shandite-type Rh3Pb2S2 was studied in DFT (PBEsol), where its formation energy from the elements equals -0.4 eV per atom.
MgZn5O6 [#115] (ε_[100] = +0.75%, uniaxial) was studied in PET-OMAD-S (machine-learned potential), where its volume equals 12 Å³ per atom.